{"compound": "MoN₂Ta", "system": "(101̄0) thin film, thickness ≈ 8 Å, C substituted for the outermost N", "method": "PBEsol", "density of states within about 0.2 eV of the Fermi level [states/eV per atom]": 0.433}
{"compound": "rhombohedral Al₄CuRu(112̄0) slab", "space_group": "No. 166", "system": "8.2 Å thin film", "method": "PBEsol", "density of states within about 0.2 eV of the Fermi level [states/eV per atom]": 0.484}
{"compound": "3R-niobium diselenide", "method": "rev-vdW-DF2", "density of states within about 0.2 eV of the Fermi level [states/eV per atom]": 0.877, "mean Fermi velocity [10⁵ m/s]": 2.610}
{"compound": "monoclinic RhRu(100) slab", "space_group": "No. 5", "system": "12.6 Å thin film", "method": "LDA", "density of states within about 0.2 eV of the Fermi level [states/eV per atom]": 1.147}
{"compound": "cubic Al₂CoIr(110) slab", "space_group": "No. 225", "system": "8.3 Å thin film", "method": "RPBE", "density of states within about 0.2 eV of the Fermi level [states/eV per atom]": 0.617}
{"compound": "hexagonal LiNa₂Sn(101̄0) slab", "space_group": "No. 194", "system": "4.3 Å thin film", "method": "LDA", "density of states within about 0.2 eV of the Fermi level [states/eV per atom]": 0.669}
{"compound": "rhombohedral CoNiSi₄(112̄0) slab", "space_group": "No. 166", "system": "3.8 Å thin film", "method": "PBE", "remark": "doubtful", "density of states within about 0.2 eV of the Fermi level [states/eV per atom]": 0.510}
{"compound": "HfZrMo2C4", "space_group": "C2/m", "system": "(010) surface, 7.9 Å film", "method": "PBE", "density of states within about 0.2 eV of the Fermi level [states/eV per atom]": 0.527}